| crystal | space group | theory | result |
|---|---|---|---|
| YAu2Ga | R-3m | r²SCAN | electronic density of states N(EF) with SO coupling 0.38 per eV per atom |
| Ta5Ge3 | P63/mcm | r²SCAN | electronic density of states N(EF) with SO coupling 0.49 per eV per atom |
| Ba2Ag3GaSn4 | P-4m2 | r²SCAN | electronic density of states N(EF) with SO coupling 0.37 per eV per atom |
| La2Ni3AuGa4 | P-4m2 | r²SCAN | electronic density of states N(EF) with SO coupling 0.72 per eV per atom |
| La2Pd9Au | P4/mmm | r²SCAN | electronic density of states N(EF) with SO coupling 0.59 per eV per atom |
| Hf4GaP | I422 | r²SCAN | electronic density of states N(EF) with SO coupling 0.39 per eV per atom |
| Sc2HfSe4 | C2/m | r²SCAN | electronic density of states N(EF) with SO coupling 0.20 per eV per atom |
| HfZrCN | R3m | r²SCAN | electronic density of states N(EF) with SO coupling 0.24 per eV per atom; cohesive energy per atom with spin-orbit coupling (SOC) 7.54 eV atom⁻¹ |